formula, space group, system, theory, remark, result
Pt2GeSi (010) surface, "P21/m, no. 11", 3.7 Å thick film, BLYP, -, density of states within about 0.2 eV of the Fermi level 0.623 states/eV per atom
Nb2WCN2, Amm2, "(010) surface, 7.3 Å film", PBE, -, density of states within about 0.2 eV of the Fermi level 0.478 states/eV per atom
copper (311) surface, -, 17.0 Å thick film, PBE, -, density of states within about 0.2 eV of the Fermi level 0.278 states/eV per atom
cubic zirconium(III) nitride, -, -, WC, -, density of states within about 0.2 eV of the Fermi level 0.335 states/eV per atom; mean Fermi velocity 10.16 10⁵ m/s
1T-iron dichloride, "P-3m1, no. 164", "ultrathin sheet, N = 2 layers", LDA, -, density of states within about 0.2 eV of the Fermi level 0.934 states/eV per atom; spin polarisation near the Fermi level -100 %; largest spin moment on one atom 3.378 μB
CoAg (11-20) surface, "P-6m2, no. 187", 8.0 Å thick film, PBEsol, -, density of states within about 0.2 eV of the Fermi level 1.113 states/eV per atom; spin polarisation near the Fermi level -59.67 %; largest spin moment on one atom 1.793 μB
AgCu2AuSn2 (100) surface, "I4mm, no. 107", 8.2 Å thick film, PBEsol, doubtful, density of states within about 0.2 eV of the Fermi level 0.417 states/eV per atom
VSnS2Se2, Pm, -, PBE+D3(BJ), -, density of states within about 0.2 eV of the Fermi level 0.464 states/eV per atom; spin polarisation near the Fermi level 45.91 %; largest spin moment on one atom 0.814 μB
TiAg3 (111) surface, "Pm-3m, no. 221", 7.1 Å thick film, PBEsol, -, density of states within about 0.2 eV of the Fermi level 1.291 states/eV per atom; spin polarisation near the Fermi level 55.96 %; largest spin moment on one atom 1.314 μB
YMnSi, P4/nmm, -, PBEsol, -, density of states within about 0.2 eV of the Fermi level 0.797 states/eV per atom; spin polarisation near the Fermi level -38.64 %; largest spin moment on one atom 1.877 μB
AgAu2 (010) surface, "Immm, no. 71", 6.1 Å thick film, WC, -, density of states within about 0.2 eV of the Fermi level 0.281 states/eV per atom
TiNbSi4 (110) surface, "F222, no. 22", 8.3 Å thick film, PBEsol, -, density of states within about 0.2 eV of the Fermi level 0.544 states/eV per atom
Cu2PBr, "R3m, no. 160", -, PBE, -, density of states within about 0.2 eV of the Fermi level 0.520 states/eV per atom; mean Fermi velocity 4.269 10⁵ m/s
Fe2CoNi (100) surface, "Imm2, no. 44", 4.9 Å thick film, r2SCAN, -, density of states within about 0.2 eV of the Fermi level 0.743 states/eV per atom; spin polarisation near the Fermi level -56.77 %; largest spin moment on one atom 3.095 μB
Ni2GeSi, "Pmn21, no. 31", -, optB88-vdW, -, density of states within about 0.2 eV of the Fermi level 0.286 states/eV per atom
CaLa5, "C2/m, no. 12", -, PBE, -, density of states within about 0.2 eV of the Fermi level 1.668 states/eV per atom
Ti4NbN5, I4/m, "(100) surface, 13.5 Å film", PBE, -, density of states within about 0.2 eV of the Fermi level 0.448 states/eV per atom
ditantalum pentoxide, -, "slab cut parallel to the (010) plane, ~13 Å thick, outermost O replaced by Se", PBEsol, -, density of states within about 0.2 eV of the Fermi level 0.408 states/eV per atom
Ta2NbGe6, -, "slab cut parallel to the (001) plane, thickness ≈ 14 Å, indexed as {0001} in the underlying hexagonal cell, Ti substituted for the outermost Ta", optB86b-vdW, -, density of states within about 0.2 eV of the Fermi level 0.687 states/eV per atom
Na2MnN2, "P-3m1, no. 164", -, r2SCAN, -, density of states within about 0.2 eV of the Fermi level 0.272 states/eV per atom; spin polarisation near the Fermi level 35.12 %; largest spin moment on one atom 2.625 μB
ZrNbC2, R-3m, "(11-20) surface, 4.9 Å film", PBE, -, density of states within about 0.2 eV of the Fermi level 0.549 states/eV per atom
Ti2MoAl (110) surface, "Fm-3m, no. 225", 6.7 Å thick film, PBEsol, -, density of states within about 0.2 eV of the Fermi level 1.122 states/eV per atom
Sc2Co, "I4/mcm, no. 140", -, r2SCAN, -, density of states within about 0.2 eV of the Fermi level 1.082 states/eV per atom
MnNi3, -, "slab cut parallel to the (111) plane, ~8 Å thick, outermost Ni replaced by Co", PBEsol, doubtful, density of states within about 0.2 eV of the Fermi level 1.186 states/eV per atom
δ-WN, P-6m2, -, PBE, -, density of states within about 0.2 eV of the Fermi level 0.522 states/eV per atom; mean Fermi velocity 6.948 10⁵ m/s
ZrSeTe, P3m1, "sheet, 1 layer", LDA, -, density of states within about 0.2 eV of the Fermi level 0.264 states/eV per atom
molybdenum mononitride (11-20) surface, "P63/mmc, no. 194", 7.1 Å thick film, LDA, -, density of states within about 0.2 eV of the Fermi level 0.594 states/eV per atom
AgSe, -, "slab cut parallel to the (110) plane, ~10 Å thick, outermost Se replaced by Te", optB88-vdW, -, density of states within about 0.2 eV of the Fermi level 0.887 states/eV per atom
D019 yttrium trialuminide (0001) surface, -, 6.8 Å thick film, r2SCAN, -, density of states within about 0.2 eV of the Fermi level 0.409 states/eV per atom
K2Au3, -, "slab cut parallel to the (100) plane, ~7 Å thick, outermost Au replaced by Ag", LDA, doubtful, density of states within about 0.2 eV of the Fermi level 0.297 states/eV per atom
Ge3C (100) surface, "P-4m2, no. 115", 12.7 Å thick film, PBEsol, -, density of states within about 0.2 eV of the Fermi level 0.159 states/eV per atom
Pt2Ga3 (0001) surface, "P-3m1, no. 164", 10.5 Å thick film, PBE, doubtful, density of states within about 0.2 eV of the Fermi level 0.234 states/eV per atom